Computed values

| crystal | symmetry | system | functional | result |
|---|---|---|---|---|
| dolomite-type C2CdMgO6 | R-3 | - | GGA-PBEsol | bulk modulus 110 GPa |
| CuPdV2 | P4/mmm | - | AM05 | formation energy -0.06 eV per atom |
| BC3Ta3 | Imm2 | - | PET-OMat-S (machine-learned potential) | bulk modulus 290 GPa |
| Mn2CoGe | F-43m | at 8 GPa | LDA | volume 10.6 Å³ per atom |
| H4PtSr | Immm | applied [001]–[100] shear of +3.38% | PET-OMat-S (machine-learned potential) | energy relative to the unstrained cell 0.490 meV/atom; shear stress 0.358 GPa |
| C5Hf2Nb2W | R3m | (0001) in-plane biaxial strain of +1.6%, no out-of-plane cell relaxation | TM | density of states within about 0.2 eV of the Fermi level 0.278 states/eV per atom |
| C4H5BrN2O | P-1 | -1% biaxial strain parallel to (001) | HSE06+D3 | longest distance from C to its first shell of neighbours 1.472 Å |
| Pb5SSe4 | C2/m | - | PET-MAD-S 1.6 (machine-learned potential) | shear modulus (Hill average) 23.08 GPa; Young's modulus (Hill average) 59.87 GPa; Poisson's ratio (Hill average) 0.297; longitudinal speed of sound in a polycrystal 3.176 km/s; transverse speed of sound in a polycrystal 1.706 km/s; elastic Debye temperature 184.6 K |
| CoMnMoTi | P4mm | - | GGA-PBEsol | density 8.177 g/cm³; mean distance to the nearest neighbour 2.512 Å; lattice constant a 2.991 Å; lattice constant c 5.851 Å; mean distance from the Mn site to its 14 nearest neighbours 2.719 Å |
| Ga2Ni2Y | Fddd | - | HSE | volume 16.7 Å³ per atom |
| Cd2Pb4S3Se3 | P1 | keeping the Cd2Hg4Se3S3 lattice | HSE | theoretical smallest direct gap 1.883 eV |
| BaNb2O6Sr | Fm-3m | - | HSE | theoretical band gap 0.00 eV |
| HfPd9Sn2 | P4/mmm | - | PET-MAD-S 1.6 (machine-learned potential) | elastic constant C44 68.26 GPa; Poisson's ratio (Hill average) 0.317; longitudinal speed of sound in a polycrystal 4.342 km/s; transverse speed of sound in a polycrystal 2.246 km/s; elastic Debye temperature 297.1 K |
| Au2Ga3Zn | P42/mcm | - | r²SCAN+SOC | density of states within about 0.4 eV of the Fermi level 0.339 states/eV per atom |
| Al3Au2GaMn2Rh4Ti4 | Fmm2 | uniaxial strain ε = -1.5% along [010] | HSE | density of states within about 0.4 eV of the Fermi level 0.266 states/eV per atom |
| AuFePd2 | P4/mmm | 120-degree spiral spin configuration | AM05 | theoretical band gap 0.00 eV |